Task: estimate the LDA result for Ba₂ScGaO₄F₂ in I4/mmm, tetragonal.
Answer: average high-frequency dielectric constant 4.128, direction-averaged n(0) 2.032 and optical anisotropy Δn (ne − no) -0.074

Q: What does GGA-PBE give for MgCdZnO₃ in P3m1, trigonal (remark: doubtful)?
A: The average high-frequency dielectric constant is 5.151.

Task: estimate the GGA-PBEsol result for SnSi₂N₄ in Pm, monoclinic.
Answer: average high-frequency dielectric constant 5.253 and direction-averaged n(0) 2.292

Task: estimate the PBE+D3(BJ) result for Si2CO2 in I-4m2.
Answer: average high-frequency dielectric constant 3.863, direction-averaged n(0) 1.966 and optical anisotropy Δn (ne − no) -0.244

Task: estimate the GGA-PBEsol result for LiSr₂ReO₆ in I4/m, tetragonal.
Answer: average high-frequency dielectric constant 4.949

Task: estimate the GGA-PBE result for SnPb₂Mg₃Se₆ in C2/m, monoclinic (remark: doubtful).
Answer: average high-frequency dielectric constant 11.25 and direction-averaged n(0) 3.354

As measured, Hf0.5Ti0.5O2 (orthorhombic, Pbcn) has a refractive index of 2.08 (film, at 550 nm, as deposited, XPS Hf:Ti 0.48:0.52).
Task: estimate the GGA-PBEsol result for ordered Hf₀.₅Ti₀.₅O₂ in I4̄m2, tetragonal.
Answer: average high-frequency dielectric constant 5.413, direction-averaged n(0) 2.327 and optical anisotropy Δn (ne − no) -0.144

Task: estimate the GGA-PBEsol result for Mg₈S₆TeSe in Pm, monoclinic.
Answer: average high-frequency dielectric constant 4.489 and direction-averaged n(0) 2.119

Q: What does GGA-PBE give for monoclinic KH₂N?
A: The average high-frequency dielectric constant is 2.648 and the direction-averaged n(0) is 1.627.

Measurements on Ba0.5Sr0.5TiO3 (alloy, Pm-3m) find an electronic permittivity of 5.43 (298 K, square of refractive index, film deposited at 25% OMR, refractive index squared) and a refractive index of 2.45 (film, at 470 nm, 298 K).
Q: What does GGA-PBE give for BST50 (BaSrTi₂O₆) in R3m, rhombohedral?
A: The average high-frequency dielectric constant is 5.701, the direction-averaged n(0) is 2.388 and the optical anisotropy Δn (ne − no) is -0.108.

Task: estimate the PBEsol+D3(BJ) result for ordered AlAs₀.₂₅P₀.₇₅ in P4̄3m, cubic (remark: doubtful).
Answer: average high-frequency dielectric constant 8.558 and direction-averaged n(0) 2.925

Task: estimate the r²SCAN+D3(BJ)-ATM result for ordered Sn₀.₂₅Ge₀.₇₅S₂ in I4̄2m, tetragonal.
Answer: average high-frequency dielectric constant 5.583 and direction-averaged n(0) 2.363